Calculated properties

compound & symmetry & case & functional & remark & result \\
\hline
alpha-gallium oxide & - & As replacing O, q = +5, As relaxed into a vacancy–As_i-like complex, phonon–electron scattering omitted, n$_{def}$ = 1 × 10^20 cm^-3, directional avg. & HSE06 (partly with r2SCAN force constants) + T-matrix and Boltzmann transport & the same calculation in r2SCAN missed its lab check on dopants that give free carriers; the defect's scattering is probably a little low; rough, as a distortion around the defect is nearly unstable & 300 K lattice thermal conductivity with phonon MFPs boundary-limited to 20 nm 4.12 W/m-K; 300 K lattice thermal conductivity with phonon MFPs boundary-limited to 100 nm 5.23 W/m-K; 300 K lattice thermal conductivity with phonon MFPs boundary-limited to 1000 nm 6.58 W/m-K \\
indium gallium zinc oxide & R3m & Li replacing Zn, ordered model, q = -1, n$_{def}$ = 1×10²⁰ cm⁻³, without phonon-carrier scattering & HSE06 (partly with r2SCAN force constants) + T-matrix and Boltzmann transport & the same calculation in r2SCAN missed its lab check on dopants that give free carriers; the defect's scattering is probably a little low; the real, disordered material conducts heat much less well & κ$_{ph}$(300 K) along c 16.8 W/m-K \\
4H-silicon carbide & - & Al replacing C, 4H, Al on the C(h) site, off-center (interstitial–vacancy-like), q = +4, 1 unpaired electron, 1×10²⁰ cm⁻³, no free-carrier scattering, direction-averaged & HSE06 (partly with r2SCAN force constants) + T-matrix and Boltzmann transport & the same calculation in r2SCAN missed its lab check on dopants that give free carriers; the defect's scattering is probably a little low; leaves out scattering by the defect's spin or reorientation; rough, as its electronic state depends on the k-points & lattice thermal conductivity at 300 K with defect scattering from force-constant changes only 126 W/m-K \\